TaNb₅C₆ [R32], -1% biaxial strain in the (0001) plane by DFT (LDA) => density of states within about 0.4 eV of the Fermi level 0.422 states/eV per atom
AgAu5In4Sb4 [P-1], +0.5% biaxial strain in the (100) plane by vdW-DF => density of states within about 0.4 eV of the Fermi level 0.381 states/eV per atom
Au6InGe [Pmmm] by DFT (r2SCAN) => density of states within about 0.4 eV of the Fermi level 0.330 states/eV per atom, energy relative to the I4/mmm order 6.863 meV/atom
PuIn₃ [P4/mmm], +0.8% biaxial strain in the (001) plane by hybrid DFT (HSE06) (remark: not the ground state) => density of states within about 0.4 eV of the Fermi level 0.412 states/eV per atom, largest spin moment on one atom 4.972 μB